Simulation summary

DFT (LDA) run on InBi (space group P4/nmm), (100) surface, 12.2 Å film (remark: doubtful: it includes the strain energy of another functional's geometry) finished: surface energy = 0.58 J/m²
DFT (r2SCAN) run on (10-11)-oriented PtRh surface (space group R-3m), 4.7 Å thick finished: surface energy = 2.13 J/m²
DFT (PBEsol) run on Y5Pd4Ga (space group P4/mmm), (110) surface, 4.9 Å film finished: surface energy = 1.11 J/m²
hybrid DFT (HSE06) run on MnFe2Ni (space group P3m1), (11-20) surface, 7.3 Å film (remark: doubtful: it includes the strain energy of another functional's geometry) finished: surface energy = 1.28 J/m²
DFT (PBEsol) run on (100)-oriented Ag₂LaSi₂ surface (space group I4/mmm), 8.5 Å thick finished: surface energy = 1.47 J/m²
MS1 run on (010)-oriented ordered In₀.₂Ga₀.₂Al₀.₆As surface (space group Cm), 8.1 Å thick (remark: doubtful: it includes the strain energy of another functional's geometry) finished: surface energy = 0.71 J/m²
rev-vdW-DF2 run on (111)-oriented L12 Cu₃Ag surface, 6.4 Å thick (remark: doubtful: it includes the strain energy of another functional's geometry) finished: surface energy = 1.39 J/m²
DFT (PBEsol) run on (101)-oriented CuIrMg₄ surface (space group P4/mmm), 9.1 Å thick finished: surface energy = 1.32 J/m²
r2SCAN+D3(BJ)+SOC run on (010)-oriented ordered Zr₀.₆Ti₀.₄N surface (space group Immm), 4.4 Å thick finished: surface energy = 1.86 J/m²
DFT (PBEsol) run on (11-20)-oriented B₄P₃As surface (space group P3m1), 4.8 Å thick finished: surface energy = 1.79 J/m²
hybrid DFT (HSE06) run on (110)-oriented SnTa₂O₆ surface (space group C2/m), 10.6 Å thick finished: surface energy = 0.51 J/m²
hybrid DFT (HSE06) run on (110)-oriented Nb₄Ti surface (space group C2/m), 13.0 Å thick (remark: doubtful: it includes the strain energy of another functional's geometry) finished: surface energy = 2.48 J/m²